First-principles data

Compound & Space group & Theory & Mean Bader effective charge Q_B of La [e] & Mean Bader effective charge Q_B of Rh [e] & Mean Bader effective charge Q_B of Al [e] \\
\hline
tetragonal Al2Rh2La & P4/nmm, no. 129 & DFT (r2SCAN) & 1.57 & -2.37 & 1.58 \\